r2SCAN meta-GGA run on Zn2MgN2 in P-3m1, No. 164 finished: conduction-band effective mass = 0.12 m_e
r2SCAN meta-GGA run on PaTl3F8 in Pm-3m, No. 221 finished: conduction-band effective mass = 11.00 m_e
r2SCAN meta-GGA run on BaSrF4 in R-3m finished: conduction-band effective mass = 0.52 m_e
r2SCAN+rVV10 run on AuPb2I7 in P-1, No. 2 finished: conduction-band effective mass = 0.74 m_e
r2SCAN meta-GGA run on NbLuCa2O6 in P2_1/c, No. 14 finished: conduction-band effective mass = 1.20 m_e
r2SCAN meta-GGA run on Hg2CsF5 in Immm, No. 71 finished: conduction-band effective mass = 0.44 m_e
r2SCAN meta-GGA run on NbPuRbO6 in C2, No. 5 finished: conduction-band effective mass = 41.00 m_e
r2SCAN+rVV10 run on C14H12CdO7 in Ima2, No. 46 finished: conduction-band effective mass = 7.70 m_e
r2SCAN meta-GGA run on URh2Rb2S6 in C2/m, No. 12 finished: conduction-band effective mass = 1.40 m_e
r2SCAN+rVV10 run on Y2EuSe4 in Pnma, No. 62 finished: conduction-band effective mass = 0.59 m_e
r2SCAN+rVV10 run on CuCs2Cl5 in I4mm, No. 107 finished: conduction-band effective mass = 7.70 m_e
r2SCAN+rVV10 run on C7H10N2O6 in P21 finished: conduction-band effective mass = 7.60 m_e